Calculated properties

- CrFeB8 (No. 18): DFT-r2SCAN magnetic moment per atom 0.00 Bohr magnetons per atom